DFT results

[PET-OMAD-S (machine-learned potential)] MnCo [No. 51], under 8 GPa pressure: lowest zone-center optical phonon frequency (negative if imaginary) = 173.6 cm^-1
[BEEF-vdW] Sc₂RuPd [No. 123]: lowest zone-center optical phonon frequency (negative if imaginary) = 122.8 cm^-1
[PBEsol] Ca₂Ir₂GaSi [No. 99]: DOS near E_F (about ±0.4 eV) = 0.432 states/eV per atom
[SevenNet-l3i5 (machine-learned potential)] Cs₂SrPbBi₂ [No. 115] (remark: doubtful: it relaxed to a cell whose proportions differ from the given one's by over 8%; without LO-TO splitting): highest phonon wavenumber at q = 0 (without LO–TO splitting) = 92 cm^-1
[GFN1-xTB (tight binding)] rock-salt indium nitride [No. 225], ε_[111] = +0.5%, uniaxial: lowest zone-center optical phonon frequency (negative if imaginary) = 255.1 cm^-1
[PET-MAD-S 1.6 (machine-learned potential)] W₄PdSi₅ [No. 123]: lowest zone-center optical phonon frequency (negative if imaginary) = 55.98 cm^-1
[PET-OMAD-S (machine-learned potential)] Hg₂CuSbS₄ [No. 121] (remark: without LO-TO splitting): highest phonon wavenumber at q = 0 (without LO–TO splitting) = 284 cm^-1
[GW (G0W0 from HSE06)] CsK₂Br₃ [No. 71], under 4 GPa pressure: theoretical direct band gap = 7.454 eV
[PET-OMat-S (machine-learned potential)] C15b MgYNi₄ (remark: without LO-TO splitting): highest phonon wavenumber at q = 0 (without LO–TO splitting) = 300 cm^-1
[PBEsol] ZrNbGe₂Sb₂ [No. 99] (remark: without LO-TO splitting): highest phonon wavenumber at q = 0 (without LO–TO splitting) = 244 cm^-1
[PBEsol] Ga₂AsN [No. 26]: volumetric mass density = 5.811 g/cm³, ⟨d_NN⟩ = 2.096 Å, mean separation ⟨d⟩ between nitrogen and its 4 closest neighbors = 2.012 Å, mean separation ⟨d⟩ between arsenic and its 4 closest neighbors = 2.411 Å
[r2SCAN] Sr₂ThS₄ [No. 65]: volumetric mass density = 4.053 g/cm³, ⟨d_NN⟩ = 2.860 Å, lattice parameter a = 8.556 Å, b = 12.08 Å, cell parameter along the c axis = 4.244 Å, mean distance between the strontium site and the 6 closest atoms = 3.027 Å
[rVV10] ZrSn₃Te₇Se [No. 6]: DOS near E_F (about ±0.4 eV) = 0.665 states/eV per atom, VRH shear modulus G = 8.72 GPa, E_Hill = 24.09 GPa, maximum phonon frequency at Γ (simulation cell) = 220.6 cm^-1, mixing energy relative to ZrSn₃Se₈ and ZrSn₃Te₈ in the P2/m structure = -7.821 meV/atom, Poisson's ratio (Voigt–Reuss–Hill average) = 0.381
[HSE06] Ag₂In₃Sn [No. 42]: theoretical E_gap = 0.0 eV
[MS-PBEl] MoPt [No. 51], -1.6% (010) biaxial strain: V/N = 15 Å3/atom
[MACE-MPA-0 (machine-learned potential)] Cu₃ZnO₄ [No. 215]: K_0 = 126 GPa
[LAK] MgScZr₂ [No. 99]: DOS near E_F (about ±0.2 eV) = 1.132 states/eV per atom, ⟨v_F⟩ = 2.000 10⁵ m/s
[r2SCAN] GaAl₅P₅As [No. 8], -2% (001) biaxial strain: lattice parameter a = 16.62 Å, b = 3.819 Å, cell parameter along the c axis = 7.883 Å, volumetric mass density = 2.961 g/cm³, ⟨d_NN⟩ = 2.351 Å, d_min(As–first shell) = 2.395 Å
[LDA] MgGa [No. 65]: DOS near E_F (about ±0.4 eV) = 0.347 states/eV per atom
[PET-OMat-S (machine-learned potential)] ScPd₂Zn [No. 123]: lowest zone-center optical phonon frequency (negative if imaginary) = 100.2 cm^-1
[HSE06] MnW₂Co₃Pt₃Ni₃ [No. 2] (remark: doubtful): heat of formation = -0.2 eV atom⁻¹
[LDA] vanadium (V) [No. 229], ε_[111] = -1.5%, uniaxial: ⟨v_F⟩ = 3.963 10⁵ m/s, intraband plasma frequency ω_p (isotropic average) = 8.296 eV, Drude ħω_p (ab-plane component) = 8.283 eV, unscreened plasma frequency along c = 8.321 eV, ⟨ρλ⟩ (orientational average) = 3.400 10⁻¹⁶ Ω m², basal-plane resistivity scaling figure of merit (ρ_0λ) = 3.393 10⁻¹⁶ Ω m² [lab value: unstrained V (Im-3m): plasma energy = 5.2 eV, plasma energy = 5.29 eV (from infrared Drude fit, optical)]
[PBEsol] ordered Zn₀.₂₅Cd₀.₇₅O₂ [No. 148]: hole effective mass (harmonic mean over directions) = 1.120 m_e, VRH shear modulus G = 42.82 GPa, E_Hill = 115.6 GPa, maximum phonon frequency at Γ (simulation cell) = 885.1 cm^-1, mixing energy relative to ZnO₂ and CdO₂ in the Pa3̄ structure = 19.29 meV/atom, Poisson's ratio (Voigt–Reuss–Hill average) = 0.349
[PBEsol] Hf₂TiRu₃Al₆ [No. 44]: K_0 = 166 GPa